r²SCAN gives TiSc3C2 [Pmma, #51] a modulus of rigidity of 63 GPa and a Young's modulus E of 156 GPa.
r²SCAN gives NaTi12B6O6N6 [P-62m] a total magnetic moment per atom of 0.0 μB per atom.
r²SCAN+U gives Mn3Ba2Rb2TeO12 [P-3m1, #164] an atomic volume of 15 Å³ per atom.
HSE gives BeZn3Te4 [P3m1, #156] a calculated smallest direct band-gap energy E_g,dir of 2.58 eV.